Computed values

1. a-InGaZnO₄ surface at a coverage of 6.9 OH/nm², band of the Si-H stretch of SiH3 bonded to O (the highest in wavenumber of 3 such; one mode per cell) at the reacting site after the step O-H* + SiH3(NiPr2) → O-SiH3* + HNiPr2, A_cell = 1.2 nm²: PBEsol (remark: not checked against measurements; one small patch, and a learned potential made the glass; the product may have lower forms; rough, from few k-points) infrared band strength per cell, summed over the two in-plane axes 38 km/mol